p(2×2)-O/Ir(111) (0.25 ML, fcc hollow), F atom (bonded to Ir of the surface) of reacted hexafluorobutadiene (split into F (on Ir) and C4F5 (on Ir and O)), coverage = 0.98/nm2 by r²SCAN on r²SCAN+rVV10 geometries (remark: other products may be lower) => ground-state QTAIM charge of F -0.59 e, net Bader charge of the core-ionized fluorine atom, core-hole charge included 0.00 e, core-hole-induced increase in the adsorbate's Bader electron count (overestimates CT) 0.52
pristine NiSi(010) in the Pnma setting with b as the smallest lattice parameter, F atom (bonded to Si of the surface) of adsorbed atomic F, coverage = 0.89/nm2 by r²SCAN on r²SCAN+rVV10 geometries (remark: the thin slab distorts; the surface is metastable, as it has a lower form) => ground-state QTAIM charge of F -0.87 e, net Bader charge of the core-ionized fluorine atom, core-hole charge included -0.08 e, core-hole-induced increase in the adsorbate's Bader electron count (overestimates CT) 0.21
pristine p(2×2)-reconstructed Ge(100) with buckled dimers, F atom (bonded to Ge of the surface; one of 2 alike) of reacted F2 (split into 2 × F (on Ge)), coverage = 0.78/nm2 by r²SCAN on r²SCAN+rVV10 geometries (remark: other products may be lower) => ground-state QTAIM charge of F -0.71 e, net Bader charge of the core-ionized fluorine atom, core-hole charge included 0.00 e, core-hole-induced increase in the adsorbate's Bader electron count (overestimates CT) 0.27, highest minus lowest initial-state F 1s core-level shift (CLS) among like atoms 0.12 eV
monoclinic HfO2 (P21/c), tin-fluorine pair (Sn(Hf)–F(i)), charge -1, atom: F with 3 Hf at 2.13 to 2.66 Å and 7 O at 2.26 to 2.71 Å, part of the defect by DFT-r2SCAN => F Bader charge q (ground state) -0.79 e
bare α-Al2O3(0001), F atom (bonded to Cl, and to Al of the surface) of intact adsorbed ClF3, coverage 0.73 per nm² by r²SCAN on r²SCAN+rVV10 geometries (remark: at best metastable, as a reacted form is lower) => ground-state QTAIM charge of F -0.65 e
F–Si(100)(2×1) with one Si–F bond per dimer atom, surface F atom (bonded to Si, and to Zr of the adsorbate; level with the adsorbate-free surface's top heavy atom; one of 2 alike) beside reacted ZrCl4 (split into Cl3FZr (with F from the slab, on F) and Cl (on Si)), coverage = 0.85/nm2 by r²SCAN on r²SCAN+rVV10 geometries (remark: other products may be lower) => ground-state QTAIM charge of F -0.87 e, net Bader charge of the core-ionized fluorine atom, core-hole charge included -0.09 e
adsorbate-free Rh (111) facet, F atom (bonded to Mo; F-Mo 1.85 Å) of intact adsorbed MoF6, coverage = 1.01/nm2 by r²SCAN on r²SCAN+rVV10 geometries => ground-state QTAIM charge of F -0.57 e, net Bader charge of the core-ionized fluorine atom, core-hole charge included 0.02 e, core-hole-induced increase in the adsorbate's Bader electron count (overestimates CT) 0.70
clean C54-TiSi2(001) slab, F atom (bonded to Mo, and to Si of the surface) of intact adsorbed MoF6, coverage = 0.64/nm2 by r²SCAN on r²SCAN+rVV10 geometries (remark: the thin slab distorts; the surface is metastable, as it has a lower form; partly dissociated, with a bond stretched by over 18%; at best metastable, as a reacted form is lower; a bond of the surface opens) => ground-state QTAIM charge of F -0.82 e, net Bader charge of the core-ionized fluorine atom, core-hole charge included -0.09 e, core-hole-induced increase in the adsorbate's Bader electron count (overestimates CT) 0.44
AlTiN2 (I41/amd), fluorine interstitial (F(i)), most stable site, F takes a site of N and pushes that atom out, F next to 2 Al and 3 Ti and 1 N, host N displaced off the lattice sites by DFT-r2SCAN => Bader charge on F -0.92 e, fluorine atomic volume V from Bader partitioning 9.4 Å³
ordered Hf0.5Zr0.5O2 (Pc), fluorine-nitrogen pair (F(O)–N(O)), polar orthorhombic phase, Hf and Zr in alternate (001) planes, charge -2, on the O site with 2 Zr at 2.04 to 2.16 Å and 1 Hf at 2.13 Å and the O site with 2 Hf at 2.12 to 2.24 Å and 2 Zr at 2.15 to 2.26 Å, atom: F with 2 Zr at 2.23 to 2.28 Å, 1 Hf at 2.24 Å, 6 O at 2.49 to 2.83 Å and 1 N at 2.83 Å, part of the defect by DFT-r2SCAN => F Bader charge q (ground state) -0.82 e
fluorinated bixbyite In2O3(111), with 3.4 bridging F per nm², surface F atom (bonded to 2 In; level with the surface's top heavy atom; one of 3 alike) by r²SCAN on r²SCAN+rVV10 geometries => ground-state QTAIM charge of F -0.78 e, net Bader charge of the core-ionized fluorine atom, core-hole charge included -0.03 e
adsorbate-free Mo (110) facet, F atom (in F3Si; bonded to Si) of reacted SiF4 (split into F3Si (on Mo) and F (on Mo)), coverage = 0.89/nm2 by r²SCAN on r²SCAN+rVV10 geometries (remark: other products may be lower) => ground-state QTAIM charge of F -0.84 e, net Bader charge of the core-ionized fluorine atom, core-hole charge included -0.06 e, core-hole-induced increase in the adsorbate's Bader electron count (overestimates CT) 0.63
amorphous Si3N4 surface with 4.3 NH2 and 4.3 NH groups per nm², F atom (bonded to W; one of 5 alike) of intact adsorbed WF6, coverage = 0.86/nm2 by r²SCAN on r²SCAN+rVV10 geometries (remark: one small patch, and a learned potential made the glass; the surface is metastable, as it has a lower form; partly dissociated, with a bond stretched by over 18%; less sure, as electrons probably drifted into a level that the hole pulls down) => net Bader charge of the core-ionized fluorine atom, core-hole charge included 0.05 e, core-hole-induced increase in the adsorbate's Bader electron count (overestimates CT) 0.41
bare, unpassivated (100) TiN, F atom (bonded to Ti of the surface) of the adsorbed product of the step MoF6 → MoF5* + F*, coverage = 0.86/nm2 by r²SCAN on r²SCAN+rVV10 geometries (remark: the program warned about the relaxation's electronic state; may be in another magnetic state; the product may have lower forms; may include a change of magnetic state) => net Bader charge of the core-ionized fluorine atom, core-hole charge included 0.02 e, core-hole-induced increase in the adsorbate's Bader electron count (overestimates CT) 0.48
amorphous SiO2 with 4.1 OH per nm², F atom (bonded to Si of the surface; accepting an H bond from O) of reacted XeF2 (split into FXe (on O) and F (on Si)), coverage 0.69 per nm² by r²SCAN on r²SCAN+rVV10 geometries (remark: one small patch, and a learned potential made the glass; the surface is metastable, as it has a lower form; other products may be lower) => ground-state QTAIM charge of F -0.85 e, net Bader charge of the core-ionized fluorine atom, core-hole charge included -0.03 e, core-hole-induced increase in the adsorbate's Bader electron count (overestimates CT) 0.14
bare amorphous InGaZnO4, F atom (bonded to C; F-C 1.34 Å; one of 3 alike) of intact adsorbed hexafluoroacetylacetone (enol), coverage 0.86 per nm² by r²SCAN on r²SCAN+rVV10 geometries (remark: one small patch, and a learned potential made the glass; at best metastable, as a reacted form is lower; a bond of the surface opens) => ground-state QTAIM charge of F -0.66 e, net Bader charge of the core-ionized fluorine atom, core-hole charge included 0.07 e, core-hole-induced increase in the adsorbate's Bader electron count (overestimates CT) 0.17